Simulation summary

formula, space group, method, remark, highest optical phonon frequency at Γ [cm^-1]
Au2TiMoO6, P4/mmm, CHGNet 0.3.0 (machine-learned potential), without LO-TO splitting, 615